Simulation summary

MACE-MPA-0 (machine-learned potential) gives hexagonal Hf2OsAl3 in P63/mmc (remark: without LO-TO splitting) a highest zone-center phonon frequency of 425 cm-1. mBJ predicts that trigonal BaZnO2 in P3121 (under biaxial strain of -1.6% in the (10-10) plane) has a mean electron effective mass of 0.46 m_e. revTPSS predicts that a sheet of Ge2Bi2S5 has an ionization energy of 5.88 eV. EV93 predicts that Ru3Ni2Cu in P4mm (-1.5% biaxial strain in the (001) plane) has a density of states within about 0.2 eV of the Fermi level of 1.248 states/eV per atom. LDA predicts that monoclinic CuF3 in C2/m ([010]–[001] shear strain: +4.5%) (remark: doubtful: a missing or small moment may come from starting with too little spin, or none) has a net magnetic moment of 0.00 μB/atom. PET-OMat-S (machine-learned potential) gives tetragonal CsZn4N2As in P4/mmm an elastic constant C11 of 131.8 GPa, an elastic constant C12 of 24.70 GPa, an elastic constant C13 of 22.04 GPa, an elastic constant C33 of 71.61 GPa and an elastic constant C44 of -3.25 GPa. PET-OMat-S (machine-learned potential) predicts that tetragonal Sc5Sb4Te in I4/m has an elastic constant C44 of 21.27 GPa, a Poisson's ratio (Hill average) of 0.280, a longitudinal speed of sound in a polycrystal of 4.474 km/s, a transverse speed of sound in a polycrystal of 2.474 km/s and an elastic Debye temperature of 278.7 K. LAK predicts that TaMoN2 in Pmma has a calculated band gap of 0.00 eV. optB88-vdW gives orthorhombic Ta4Co3Ir3Al6 in Fmm2 (Fmm2 ordering, 75% unlike pairs) a net magnetic moment of 0.09 μB/atom. GGA-PBEsol predicts that tetragonal MgAg5Zn2 in I4/mmm (remark: doubtful: the k-mesh, or the interpolation on it, may be too coarse) has a density of states within about 0.2 eV of the Fermi level of 0.299 states/eV per atom. MACE-MPA-0 (machine-learned potential) predicts that tetragonal NbTa7 in P4/mmm (remark: without LO-TO splitting) has a highest zone-center phonon frequency of 172 cm-1. MS1 predicts that rhombohedral MgGa2S4 in R3m (remark: doubtful) has a hole mass (harmonic mean over directions) of 0.898 m_e. MS1 predicts that tetragonal V2PdLi in P4/mmm has a volume of 13.1 Å³/atom. PBEsol+DMFT predicts that rhombohedral TlCrF6 in R-3 (under biaxial strain of +0.75% in the (0001) plane) has a largest lasting moment of a d shell in the paramagnet of 2.927 μB and a largest instantaneous moment of a d shell of 3.018 μB. GGA-PBEsol gives rhombohedral HgZnSSe in R3m a density of 6.555 g/cm³, a mean distance to the nearest neighbour of 2.405 Å, a lattice constant a of 4.072 Å, a lattice constant c of 19.95 Å and a mean distance from the Hg site to its 4 nearest neighbours of 2.559 Å. GGA-PBEsol predicts that chalcopyrite ZnSiP2 in I-42d (+1.6% biaxial strain in the (001) plane, other dimensions held) has a hole mass (harmonic mean over directions) of 0.260 m_e, an energy relative to the unstrained cell of 5.763 meV/atom and a mean in-plane stress, positive in tension of 3.098 GPa. Measurements on unstrained ZnSiP2 (I-42d) find a hole mass of 0.4 m_e (300 K, Hall effect). r2SCAN+SOC gives tetragonal LaCoAl6 in P4/mmm (keeping the LaCoGa6 lattice) a calculated band gap of 0.00 eV. GGA-PBEsol gives tetragonal V2MnIr9 in P4/mmm (remark: not the ground state) a density of states within about 0.4 eV of the Fermi level of 0.702 states/eV per atom, a spin polarisation near the Fermi level of 23.90 %, a shear modulus (Hill average) of 223.5 GPa, a Young's modulus (Hill average) of 549.7 GPa, an elastic constant C11 of 557.4 GPa and an elastic constant C12 of 232.0 GPa. r²SCAN gives tetragonal LaNb2Si2C in P4/mmm a volume of 17.7 Å³/atom. r²SCAN predicts that tetragonal Ca2LuAu7P3 in I-4m2 has a lowest optical phonon at the zone centre (negative if imaginary) of -48.44 cm⁻¹. GGA-PBEsol predicts that vacancy-ordered double perovskite Cs2SnBr6 in Fm-3m has a volume of 35.0 Å³/atom. r²SCAN predicts that monoclinic MgMn3SeSTe2 in Cm has a volume of 28.0 Å³/atom. WC gives rhombohedral Mn3Sn2S2 in R-3m a net magnetic moment of 0.71 μB/atom. LDA gives trigonal HfVS3Te in P3m1 a net magnetic moment of 0.18 μB/atom.